{"formula": "gamma-MnS", "sg": "P63mc", "xc": "PBEsol", "remark": "not the ground state", "magnetization M [μB/atom]": 2.4}
{"formula": "Sr2CoZnO2Se2", "sg": "P3m1", "xc": "PBEsol", "magnetization M [μB/atom]": 0.4}
{"formula": "IrNi5", "sg": "P-62m", "case": "-1.5% biaxial strain in the (0001) plane", "xc": "LDA", "magnetization M [μB/atom]": 0.5}
{"formula": "Mo5CoPd3Pt", "sg": "No. 25", "xc": "r²SCAN", "magnetization M [μB/atom]": 0.2}
{"formula": "Ti4CrC2N3", "sg": "R3m", "xc": "PBEsol", "magnetization M [μB/atom]": 0.2}
{"formula": "Co2PtPd", "sg": "P4/mmm", "case": "+1% uniaxial strain along [001], other dimensions held", "xc": "r²SCAN", "magnetization M [μB/atom]": 1.2}
{"formula": "TaNbMn2Ni4", "sg": "P4/mmm", "case": "+1% uniaxial strain along [001]", "xc": "TM", "magnetization M [μB/atom]": 0.6}
{"formula": "VCrIr6", "sg": "No. 123", "xc": "revTPSS", "magnetization M [μB/atom]": 0.2}